First-principles data

r2SCAN+rVV10 run on TiCoNiZn (space group I-4m2) finished: density of states within about 0.2 eV of the Fermi level = 0.434 states/eV per atom, mean Fermi velocity = 4.110 10⁵ m/s
LDA run on Mo4Cr3 (100) surface (space group I4/mmm), film thickness 7.5 Å finished: work function = 4.32 eV